Simulation summary

According to r²SCAN, C on O's site next to F on O's site in β-Ga2O3 in C2/m (charge -1, on the O site with 4 Ga at 1.87 to 2.07 Å and the O site with 3 Ga at 1.84 to 1.94 Å, atom: Ga with 1 C at 1.93 Å, 4 O at 1.96 to 2.08 Å and 1 F at 2.36 Å, 1.9 Å from the defect) has a ground-state partial charge on gallium from Bader analysis of 1.77 e and a change in Ga Bader charge relative to the perfect crystal of -0.23 e.

According to r2SCAN on r2SCAN+rVV10 geometries, a surface Ga atom (bonded to 4 O, and to S of the adsorbate; 1.7 Å below the adsorbate-free surface's top heavy atom) beside intact adsorbed EtSH on bare amorphous InGaZnO4 (coverage 0.86 per nm²) (remark: one small patch, and a learned potential made the glass; at best metastable, as a reacted form is lower) has an initial-state Bader charge of Ga (no core hole) of 1.82 e and a net Bader charge of the core-ionized gallium atom, core-hole charge included of 2.15 e.

At the r²SCAN level, Ga<sub>N</sub> in wurtzite GaN in P6<sub>3</sub>mc (defect charge of -2) shows a q<sub>Bader</sub>(Ga) for one atom 0.0 Å from the defect center of -0.58 e, an average Bader charge of 4 Ga atoms 2.2 Å from the defect center of 1.09 e, a q<sub>Bader</sub>(Ga) for one atom 3.1 Å from the defect center of 1.62 e and an average Bader charge of 10 N atoms 3.3 Å from the defect center of -1.61 e.